DFT results

Q: What does PBE give for hexagonal Y₅Ge₃ in #193?
A: The spin polarisation of the current, negative for the minority spin is 0.0 %.

Task: estimate the r2SCAN result for orthorhombic AlY₂Si₂ in #71.
Answer: spin polarisation of the current, negative for the minority spin 0.0 %

Q: What does r2SCAN give for Y5In3 in I4/mcm?
A: The spin polarisation of the current, negative for the minority spin is 12 %, the lowest plasma frequency of any direction is 1.40 eV, the highest plasma frequency of any direction is 2.99 eV, the resistivity times mean free path is 39.4 10⁻¹⁶ Ω m², the resistivity times mean free path, along the best axis is 22.0 10⁻¹⁶ Ω m² and the resistivity times mean free path, along the worst axis is 65.2 10⁻¹⁶ Ω m².

Task: estimate the r²SCAN+rVV10 result for tetragonal CoLaC in #131.
Answer: spin polarisation of the current, negative for the minority spin 0.0 %, root-mean-square Fermi velocity 1.73 10⁵ m/s, lowest plasma frequency of any direction 1.19 eV, resistivity times mean free path 44.2 10⁻¹⁶ Ω m², resistivity times mean free path, along the best axis 24.7 10⁻¹⁶ Ω m² and resistivity times mean free path, along the worst axis 73.0 10⁻¹⁶ Ω m²

Q: What does r2SCAN give for orthorhombic PdYGe₂ in #71?
A: The spin polarisation of the current, negative for the minority spin is 0.0 %, the lowest plasma frequency of any direction is 2.54 eV, the highest plasma frequency of any direction is 4.31 eV, the resistivity times mean free path is 21.7 10⁻¹⁶ Ω m², the resistivity times mean free path, along the best axis is 16.1 10⁻¹⁶ Ω m² and the resistivity times mean free path, along the worst axis is 36.2 10⁻¹⁶ Ω m².

Q: What does PBE give for hexagonal Sc₂Y₃Ge₃ in #193?
A: The spin polarisation of the current, negative for the minority spin is 0.0 %.

Task: estimate the r²SCAN+rVV10 result for tetragonal Os₄NdB₄ in #86.
Answer: spin polarisation of the current, negative for the minority spin 0.0 %, root-mean-square Fermi velocity 1.65 10⁵ m/s, lowest plasma frequency of any direction 2.02 eV, resistivity times mean free path 21.0 10⁻¹⁶ Ω m², resistivity times mean free path, along the best axis 19.2 10⁻¹⁶ Ω m² and resistivity times mean free path, along the worst axis 22.0 10⁻¹⁶ Ω m²

Q: What does r2SCAN give for monoclinic GaV₃Nb₂ in #8?
A: The spin polarisation of the current, negative for the minority spin is 0.0 %, the lowest plasma frequency of any direction is 1.66 eV, the highest plasma frequency of any direction is 2.11 eV, the resistivity times mean free path is 24.5 10⁻¹⁶ Ω m², the resistivity times mean free path, along the best axis is 19.9 10⁻¹⁶ Ω m² and the resistivity times mean free path, along the worst axis is 28.4 10⁻¹⁶ Ω m².

Q: What does r²SCAN+rVV10 give for trigonal ordered CuTe₀.₂₅S₀.₇₅ in #164?
A: The spin polarisation of the current, negative for the minority spin is 0.0 %, the root-mean-square Fermi velocity is 4.17 10⁵ m/s, the lowest plasma frequency of any direction is 2.52 eV, the resistivity times mean free path is 16.4 10⁻¹⁶ Ω m², the resistivity times mean free path, along the best axis is 13.2 10⁻¹⁶ Ω m² and the resistivity times mean free path, along the worst axis is 32.1 10⁻¹⁶ Ω m².

Task: estimate the PBE result for SrAg2Bi2 in P4/nmm.
Answer: spin polarisation of the current, negative for the minority spin 0.0 % and ratio of the middle to the lowest plasma frequency 2.7

Task: estimate the r²SCAN+rVV10 result for Sr2Ca3Ga5Si5 in P-6m2.
Answer: spin polarisation of the current, negative for the minority spin 0.0 %, root-mean-square Fermi velocity 5.08 10⁵ m/s, lowest plasma frequency of any direction 2.37 eV, resistivity times mean free path 21.9 10⁻¹⁶ Ω m², resistivity times mean free path, along the best axis 17.8 10⁻¹⁶ Ω m² and resistivity times mean free path, along the worst axis 40.5 10⁻¹⁶ Ω m²

Task: estimate the r2SCAN result for half-Heusler RuZrSb.
Answer: spin polarisation of the current, negative for the minority spin 0.0 %, lowest plasma frequency of any direction 4.12 eV, highest plasma frequency of any direction 4.12 eV, resistivity times mean free path 9.9 10⁻¹⁶ Ω m², resistivity times mean free path, along the best axis 9.9 10⁻¹⁶ Ω m² and resistivity times mean free path, along the worst axis 9.9 10⁻¹⁶ Ω m²